ScTaO4 (space group P21) was studied in GW (G0W0@PBE), where its theoretical band gap equals 4.57 eV.